[r²SCAN] orthorhombic Ca₂Cu₅Zn₅ (Pmmm): width of hyperbolic range = 0.00 eV, mean interband ε2 from 800 to 2500 nm = 32
[r²SCAN shifted to the HSE06 gap] rhombohedral Y₂ScInS₆ (R3): onset of direct absorption at 1 per μm = 2.93 eV, calculated onset above band gap = 0.29 eV, onset of direct absorption at 10 per μm = 3.15 eV, direct absorption at 589 nm = 0.00 per μm, efficiency of an ideal solar cell 0.5 μm thick by direct absorption = 4.7 %